{"formula": "CuAl2", "sg": "I4/mcm", "case": "randomly placed Mo atoms on Al sites, 2.9 per 100 lattice sites, or 4% of the Al sites", "xc": "DFT-PBEsol", "typical nearest-neighbor distance d(Mo–Mo) [angstrom]": 5.00, "typical shortest Mo–Cu distance for each Mo atom [angstrom]": 2.70, "typical shortest Mo–Al distance for each Mo atom [angstrom]": 2.56, "typical nearest-neighbor distance d(Cu–Cu) [angstrom]": 2.39, "typical shortest Cu–Al distance for each Cu atom [angstrom]": 2.52, "typical nearest-neighbor distance d(Al–Al) [angstrom]": 2.70}